Calculated properties

formula; space group; system; theory; calculated E_gap [eV]
ordered Ga0.125Al0.875As; P-4m2; +2% biaxial strain parallel to (001); HSE06 hybrid DFT; 1.89
TcN; P6_3/mmc; -; DFT (PBE); 0.00